First-principles data

Ti₂N₂S in Cmc2₁, No. 36, +2% uniaxial strain along [001], other dimensions held
functional: evGW0@PBEsol
computed minimum vertical band gap: 3.146 eV